Q: What does r2SCAN meta-GGA give for a Ta_W center in tetragonal sodium tungstate (I41/amd) (1 of 4 replaced)?
A: The net μ_spin per cell is 1 μ_B and the largest single-site spin moment (m_max) is 0.208 μ_B.

Q: What does DFT-LDA give for a Sn_In center (next to 3 P and 1 Sb) in trigonal In3GaP2Sb2 (P3m1) (with 16.7% tin) (remark: doubtful)?
A: The net μ_spin per cell is 0.059 μ_B and the largest single-site spin moment (m_max) is 0.015 μ_B.

Task: estimate the rev-vdW-DF2 result for a V_Sn⁰ center (site 2 of 2) in trigonal TiSnS4 (P3m1) (supercell size: 36 atoms) (remark: doubtful: the moment doesn't fit the electron count, so bands are partly filled on this k-mesh).
Answer: net μ_spin per cell 0.750 μ_B and largest single-site spin moment (m_max) 0.088 μ_B

Q: What does GGA-PBEsol give for a Si_O center (6-fold site) in orthorhombic potassium niobate (1 of 18 replaced)?
A: The net μ_spin per cell is 2 μ_B.

Task: estimate the GGA-PBEsol result for a Hf_La center in rhombohedral MgLa2SnO6 (R-3) (1 of 6 replaced).
Answer: net μ_spin per cell 1 μ_B and largest single-site spin moment (m_max) 0.306 μ_B

Q: What does vdW-DF-cx give for a C_N center (site 2 of 3) in trigonal ScIn5N6 (P31m) (1 of 18 replaced)?
A: The net μ_spin per cell is 1 μ_B and the largest single-site spin moment (m_max) is 0.510 μ_B.

Task: estimate the GGA-PBEsol result for a neutral Pd vacancy (site 3 of 5) in ScVPd14 (P4/mmm) (32-atom cell) (remark: doubtful).
Answer: net μ_spin per cell 1.48 μ_B

Task: estimate the r2SCAN+rVV10 result for a Sb_Ag⁰ center in rhombohedral FrRb2Ag3Sb2 (R-3m) (supercell size: 32 atoms) (remark: doubtful: the moment doesn't fit the electron count, so bands are partly filled on this k-mesh).
Answer: net μ_spin per cell 1 μ_B and largest single-site spin moment (m_max) 0.309 μ_B

Q: What does vdW-DF-C09 give for a N_O center (site 1 of 3) in monoclinic K2S2O5 (P21/m) (1 of 20 replaced)?
A: The net μ_spin per cell is 1 μ_B and the largest single-site spin moment (m_max) is 0.339 μ_B.

Q: What does GGA-PBEsol give for a C_S center (site 1 of 3) in wurtz-stannite AgCd2GaS4 (1 of 16 replaced)?
A: The net μ_spin per cell is 1.926 μ_B and the largest single-site spin moment (m_max) is 0.637 μ_B.

Task: estimate the r2SCAN meta-GGA result for a Cu_i⁰ center in triclinic TiAgF6 (P-1) (supercell size: 32 atoms) (remark: doubtful).
Answer: net μ_spin per cell 1 μ_B

Task: estimate the r2SCAN meta-GGA result for a V_Al⁰ center (site 6 of 6) in rhombohedral Al6BP7 (R3m) (supercell size: 56 atoms) (remark: doubtful: the moment doesn't fit the electron count, so bands are partly filled on this k-mesh).
Answer: net μ_spin per cell 1.212 μ_B and largest single-site spin moment (m_max) 0.190 μ_B

Q: What does r2SCAN+D3(BJ)-ATM give for Zr substituting for Ta (3-fold site) in Ba5Ta4O15 (P-3m1) (1 in 4)?
A: The net μ_spin per cell is 1 μ_B and the largest single-site spin moment (m_max) is 0.305 μ_B.

Task: estimate the DFT-LDA result for a H_O center (site 7 of 7) in monoclinic Zn3Mo2O9 (P21/m) (1 of 18 replaced).
Answer: net μ_spin per cell 1 μ_B and largest single-site spin moment (m_max) 0.841 μ_B

Task: estimate the MGGAC result for an I_Te center (site 3 of 3) in monoclinic Cu2SiTe3 (Cc) (1 of 18 replaced).
Answer: net μ_spin per cell 1 μ_B and largest single-site spin moment (m_max) 0.192 μ_B

Q: What does r2SCAN+D3(BJ) give for a Ba_La center in double perovskite MgLa2GeO6 (1 of 6 replaced)?
A: The net μ_spin per cell is 0.979 μ_B and the largest single-site spin moment (m_max) is 0.172 μ_B.